Simulation summary

We ran r2SCAN+U on RbFeP2O7 (P21/c) and found that its electron DOS effective mass is 27 m0, its electron effective density of states (Nc) at 300 K is 3.6e+21 cm⁻³, its E(next same-spin CB) − E(lowest CB) is 0.00 eV, its effective mass of holes is 6.9 m0, its density of states effective mass of holes is 5.3 m0 and its effective density of states at the valence band edge at 300 K is 3.1e+20 cm⁻³.